Crystal; Symmetry; System; Theory; Result
CaLa₂N₄Th(100) slab; I4/mmm; 5.1 Å film; GGA-PBEsol; E_surf 0.60 J m⁻²
Ni₂Pt₃Ru; Amm2; -; HSE; "mean density of states in a window of roughly ±0.4 eV centred on E_F 0.451 states/eV per atom; spin polarization ratio near the Fermi energy -21.66 %; maximum local spin moment 1.854 Bohr magnetons"
CrO₃Yb; Pnma; neutral missing O atom (4-fold site), 40-atom cell; GGA-PBEsol; "average outward displacement of the defect's nearest neighbors -0.026 Å; largest displacement magnitude among host-lattice atoms 0.064 Å"
Al₂Hf₃; -; (100)-oriented slab, about 11 Å thick, with In for the outermost Al; GGA-PBEsol; "average nearest-neighbor distance 2.787 Å; thickness d from the bottommost to the topmost atom 10.25 Å; distance from a substituted site to the nearest host atom in the film 2.842 Å"